Simulation summary

| compound | symmetry | case | theory | result |
|---|---|---|---|---|
| InRu2Y3 | P4/mmm | uniaxially strained by +1% along [100] | DFT-PBEsol | density of states within about 0.2 eV of the Fermi level 0.534 states/eV per atom; energy relative to the unstrained cell 0.727 meV/atom; uniaxial stress, positive in tension 1.114 GPa |
| MoZrSi2C4 | P3m1 | - | DFT-HSE06 | density of states within about 0.2 eV of the Fermi level 0.145 states/eV per atom |
| In3Rh4Sc | R-3m | - | vdW-DF3-opt1 | density of states within about 0.2 eV of the Fermi level 0.537 states/eV per atom |
| Bi4Ag2Au | C2/m | using the AuAg2Sn4 cell parameters | DFT-PBEsol | density of states within about 0.2 eV of the Fermi level 0.386 states/eV per atom; shear modulus (Hill average) 14.87 GPa; Young's modulus (Hill average) 42.91 GPa; Poisson's ratio (Hill average) 0.442; longitudinal speed of sound in a polycrystal 3.326 km/s; transverse speed of sound in a polycrystal 1.069 km/s |
| BaGe2 | P-3m1 | on the lattice of BaSi2 | DFT-HSE06 | density of states within about 0.2 eV of the Fermi level 0.094 states/eV per atom |
| Zr3Fe2Cu | Cmmm | +2% biaxial strain in the (001) plane | AM05 | density of states within about 0.2 eV of the Fermi level 0.705 states/eV per atom |
| L12 Cu3Pd | - | uniaxially strained by -1% along [111] | DFT-PBEsol | density of states within about 0.2 eV of the Fermi level 0.373 states/eV per atom; mean Fermi velocity 6.935 10⁵ m/s; energy relative to the unstrained cell 0.890 meV/atom; uniaxial stress, positive in tension -2.252 GPa |
| CoMoTa | I4mm | - | PBEsol+SOC | density of states within about 0.2 eV of the Fermi level 1.296 states/eV per atom; largest spin moment on one atom 1.053 μB; largest orbital moment on one atom, in size 0.084 μB |
| Al3ReZr3Si2 | P-62m | uniaxially strained by +2% along [0001] | r2SCAN+SOC | density of states within about 0.2 eV of the Fermi level 0.508 states/eV per atom |
| Ni4Co4N | I4/mmm | +3.6% strain along the [001] axis, no transverse cell relaxation | DFT-r2SCAN | density of states within about 0.2 eV of the Fermi level 0.875 states/eV per atom; spin polarisation near the Fermi level -70.73 %; largest spin moment on one atom 1.770 μB |
| CuCa | Pm-3m | using the CaZn cell parameters | DFT-PBEsol | density of states within about 0.2 eV of the Fermi level 0.806 states/eV per atom; mean Fermi velocity 5.724 10⁵ m/s; shear modulus (Hill average) 17.44 GPa; Young's modulus (Hill average) 43.36 GPa; elastic constant C11 50.83 GPa; elastic constant C12 16.81 GPa |
| Co4FeZr | F-43m | - | DFT-HSE06 | density of states within about 0.2 eV of the Fermi level 0.339 states/eV per atom; spin polarisation near the Fermi level 6.17 %; largest spin moment on one atom 3.292 μB |
| TiPtAl2 | P21/m | - | DFT-HSE06 | density of states within about 0.2 eV of the Fermi level 0.338 states/eV per atom |
| Ta8Sb | I4/mmm | - | r2SCAN+SOC | density of states within about 0.2 eV of the Fermi level 0.942 states/eV per atom |
| Al3HfC3Si | R3m | - | DFT-r2SCAN | density of states within about 0.2 eV of the Fermi level 0.443 states/eV per atom |
| BiSnIn | Cm | - | LDA (VWN) | density of states within about 0.2 eV of the Fermi level 0.507 states/eV per atom; mean Fermi velocity 8.191 10⁵ m/s |